Computed values

Crystal & Symmetry & Case & Functional & Remark & Principal ⁶⁷Zn hyperfine value (smallest in size) [MHz] & Principal ⁶⁷Zn hyperfine value (middle in size) [MHz] & Principal ⁶⁷Zn hyperfine value (largest in size) [MHz] \\
\hline
wurtzite zinc(II) oxide & P6₃mc & copper on the zinc site (Cu_Zn), charge 0, spin 1/2, about Cs symmetry, nucleus: Zn with 4 O at 1.96 to 1.99 Å, 3.17 Å from the atom with the most spin, mean of 2 alike & DFT-HSE06 & its structure isn't quite that of the measured centre; the isotropic part lacks core polarization & -1.19 & -1.36 & -2.02 \\